Simulation summary

Q: What does PBEsol ΔSCF on r2SCAN+rVV10 geometries give for a C atom (in a molecule with no bond to the surface; bonded to N and 2 C) of intact adsorbed aniline on am-SiO2 with a surface concentration of 4.1 Si-CH3 moieties per nm² (surface coverage 0.69 nm⁻²) (remark: its lab check passed, but had no case like this; one small patch, and a learned potential made the glass)?
A: The C 1s BE (vs. E_vac of the adsorbate-free surface, one-point calibration to experiment) is 290.10 eV.